DFT results

[PBEsol] α-cristobalite SiO2(101) with 4.9 single silanols per nm², band of the antisymmetric C-H stretch of CH3 bonded to O (6 modes per cell) at the reacting site after the step O-H* + Si(nPr)(OMe)3 → O-Si(OMe)3* + C3H8, 1.6 nm² cell (remark: the product may have lower forms): d_avg of the bonds involved in the stretching mode = 1.102 Å